DFT results

Q: What does PBEsol give for Si: the Si(001) surface with 1 B, 1 Cl and 2 H added, structure 7be0f8?
A: The energy relative to the starting structure is -0.23 eV.

Q: What does r²SCAN give for the (112) surface plane of tetragonal BeAcSi (#109)?
A: The E_surf is 0.98 J/m2.

Task: estimate the r²SCAN result for tetragonal Al2Re (#139).
Answer: formation energy -0.29 eV atom⁻¹

Task: estimate the r2SCAN+rVV10 result for tetragonal ZrHfCa2Sb2 (#115).
Answer: mass density 6.28 g/cc, energy relative to competing phases 54 meV atom⁻¹, cohesive energy 4.65 eV atom⁻¹ and total DOS at the Fermi energy 0.28 per eV per atom

Q: What does B3LYP-D3(BJ) give for SiH2Cl2 at a temperature of 150 °C?
A: The saddle-point energy on oxide is 0.45 eV and the reaction energy E_rxn on the oxide substrate is -0.41 eV.

Task: estimate the r2SCAN+rVV10 result for orthorhombic Sc2BaSe4 (#62).
Answer: net magnetic moment μ 0.00 μB/atom

Task: estimate the PET-MAD corrected by r2SCAN, by classical dynamics result for monoclinic LaPb2F7 (#8) (element: F, temperature: 800, vacancies: 0) (remark: the mean slope of a curved Arrhenius plot, from simulated cells that differ widely).
Answer: Arrhenius barrier E_act for F diffusion in the ideal crystal, by MD with a DFT-corrected force field 0.37 eV

Q: What does HSE give for Rb2AgSbCl6 (P21/c)?
A: The computed minimum vertical gap between the valence and conduction bands is 3.22 eV.

Task: estimate the HSE (33% exact exchange) with charged-cell correction result for GaAs grown at 1000 °C (anion share 0.6) with Zn at a doping level of 10^19.55 cm⁻³.
Answer: acceptor level above the valence band maximum 0.0236 eV

Task: estimate the band alignment in G0W0 (on r2SCAN's bands) result for the (001) surface plane of tetragonal In2Ba3O5Cl2 (#139).
Answer: ionization energy (G0W0) 6.56 eV and G0W0 electron affinity of the most stable surface 3.12 eV

Task: estimate the r²SCAN result for tetragonal Ca3Si4 (#115).
Answer: net magnetic moment μ 0.00 μB/atom

Task: estimate the r²SCAN result for the (001) surface plane of orthorhombic Ag7Sb (#59).
Answer: E_surf 0.45 J/m2